{"formula": "Ti4NiGe3", "sg": "I4/mcm", "case": "(100) surface, 9.7 Å film", "xc": "PBEsol", "surface formation energy [J m⁻²]": 2.20}
{"formula": "In3Al5PAs7", "sg": "R3m", "case": "neutral As vacancy (V(As)) (site 1 of 7), 48-atom cell, from the pure elements", "xc": "MACE-MPA-0 (machine-learned potential)", "formation enthalpy [eV]": 3.52}
{"formula": "Ir5Ge7", "sg": "I4mm", "case": "neutral Ge vacancy (site 1 of 3), 36-atom cell", "xc": "HSE06", "N(E) within ~0.4 eV of E_F [states/eV per atom]": 0.261}
{"formula": "wolframite-type ScTaO4", "sg": "P2/c", "case": "Sn at the Sc position (Sn(Sc)), 1 in 4", "xc": "r2SCAN", "unit-cell edge length a [Å]": 4.833, "unit-cell edge length b [Å]": 5.708, "c-axis length [Å]": 5.142, "avg. dopant–NN distance (6 neighbors) [Å]": 2.163, "change in cell volume per atom [%]": 1.489}
{"formula": "Mo2CoNi2Si4", "sg": "P-3m1", "case": "(10-10) surface, 6.5 Å film", "xc": "SG4", "E_vac − E_F [eV]": 4.66}
{"formula": "MgCd2Zn3S6", "sg": "P31m", "case": "(10-10) surface, 11.7 Å film", "xc": "MACE-MPA-0 (machine-learned potential)", "surface formation energy [J m⁻²]": 0.29}
{"formula": "Ru2Pt3", "sg": "R-3m", "case": "(10-11) surface, 9.4 Å film", "xc": "HSEsol", "theoretical energy band gap [eV]": 0.00}
{"formula": "InB4P5", "sg": "Imm2", "case": "Al at the In position (Al(In)), 1 in 5", "xc": "HSE06", "ΔE_sub [eV]": -1.67}
{"formula": "GaAl4As3Sb2", "sg": "I-4m2", "case": "(100) surface, 4.2 Å film", "xc": "HSE06", "mean distance to the closest neighbouring atom [Å]": 2.449, "z_max − z_min of the slab's atomic positions [Å]": 3.226, "closest atom–atom distance [Å]": 2.385}
{"formula": "K4AgCl5", "sg": "I4", "case": "(100) surface, 4.8 Å film", "xc": "PET-MAD-S 1.6 (machine-learned potential)", "surface formation energy [J m⁻²]": 0.21}
{"formula": "CeSi2", "sg": "I41/amd", "xc": "optB86b-vdW", "N(E) within ~0.2 eV of E_F [states/eV per atom]": 1.734}
{"formula": "LaCuO3", "sg": "Imma", "case": "neutral O interstitial, 40-atom cell", "xc": "SOGGA", "N(E) within ~0.4 eV of E_F [states/eV per atom]": 0.388}
{"formula": "NbIr4Al5", "sg": "P4/mmm", "case": "(110) surface, 4.2 Å film", "xc": "PET-OMat-S (machine-learned potential)", "surface formation energy [J m⁻²]": 1.89}
{"formula": "V3SnGe5", "sg": "C2", "xc": "PBEsol", "K_0 [GPa]": 140}
{"formula": "SrSn2Te3", "sg": "P-3m1", "case": "(11-20) surface, 9.0 Å film", "xc": "HISS", "theoretical energy band gap [eV]": 1.80}
{"formula": "Nb3W", "sg": "R-3m", "case": "(0001) surface, 5.6 Å film", "xc": "r2SCAN", "surface formation energy [J m⁻²]": 2.82}
{"formula": "Mg3NbCo8", "sg": "P3m1", "case": "Cu substituting for Mg (next to 12 Co, 3 Mg and 1 Nb), 1 in 9", "xc": "PBEsol", "ΔE_sub [eV]": 0.57}
{"formula": "SrAg2Al2", "sg": "P4/nmm", "case": "(110) surface, 4.4 Å film", "xc": "PBEsol", "theoretical energy band gap [eV]": 0.00}
{"formula": "IrPTe", "sg": "P213", "case": "(001) surface, 6.0 Å film", "xc": "PBEsol", "surface formation energy [J m⁻²]": 1.21}
{"formula": "rutile SnO2", "sg": "P42/mnm", "xc": "GAM", "theoretical largest gap near E_F [eV]": 0.704, "theoretical occupied-unoccupied gap [eV]": 0.704, "experiment": "band gap = 3.6 eV (bulk)"}
{"formula": "LiAgHgBr4", "sg": "I-4", "xc": "r2SCAN+SOC", "direction-averaged hole mass m_h (harmonic mean) [m_0]": 0.858, "mixing energy relative to Li2HgBr4 and Ag2HgBr4 in the I-4 structure [meV atom⁻¹]": 0.886}
{"formula": "Ta3Mo2", "sg": "R-3m", "case": "neutral Ta vacancy (V(Ta)) (next to 6 Mo and 8 Ta), 35-atom cell, Ta-rich", "xc": "PET-OMat-S (machine-learned potential)", "formation enthalpy [eV]": 4.47}
{"formula": "YAuAgAl", "sg": "F-43m", "xc": "PBEsol", "remark": "without LO-TO splitting", "highest optical phonon frequency at Γ [1/cm]": 202}
{"formula": "RuPdGaAl", "sg": "Pmmm", "case": "neutral Ru-on-Al antisite (Ru(Al)), 32-atom cell", "xc": "r2SCAN", "N(E) within ~0.4 eV of E_F [states/eV per atom]": 0.403}
{"formula": "Ca2RuH6", "sg": "Fm-3m", "xc": "WC", "G_Hill [GPa]": 44.32, "Hill-averaged Young's modulus [GPa]": 106.7, "C11 [GPa]": 130.3, "C12 [GPa]": 25.10, "C44 [GPa]": 39.50, "Voigt-Reuss-Hill Poisson ratio ν_VRH": 0.204}
{"formula": "HfPt3S8", "sg": "C2/m", "xc": "LDA", "theoretical energy band gap [eV]": 0.55}
{"formula": "Cd2Sn2PAs3", "sg": "C2", "case": "Zn at the Cd position (Zn(Cd)), 1 in 8", "xc": "r2SCAN", "unit-cell edge length a [Å]": 13.31, "unit-cell edge length b [Å]": 6.068, "c-axis length [Å]": 6.040, "avg. dopant–NN distance (4 neighbors) [Å]": 2.491, "change in cell volume per atom [%]": -1.395}
{"formula": "Ba5Sb4", "sg": "Cmce", "case": "(001) surface, 4.5 Å film", "xc": "PBEsol", "surface formation energy [J m⁻²]": 0.48}
{"formula": "BaRuIrGe2", "sg": "I-4m2", "case": "(100) surface, 8.5 Å film", "xc": "vdW-DF2", "IP [eV]": 3.58}
{"formula": "Cs2PSe5", "sg": "P-1", "case": "neutral Se vacancy (site 5 of 5), 32-atom cell", "xc": "r2SCAN", "theoretical largest gap near E_F [eV]": 1.608, "theoretical occupied-unoccupied gap [eV]": 1.608}
{"formula": "Hg4SSe2Te", "sg": "I-42m", "case": "neutral Se vacancy (V(Se)), 32-atom cell, from the pure elements", "xc": "r2SCAN", "formation enthalpy [eV]": 1.36}
{"formula": "Ca2Mg3Y", "sg": "P4/mmm", "xc": "PBEsol", "K_0 [GPa]": 31}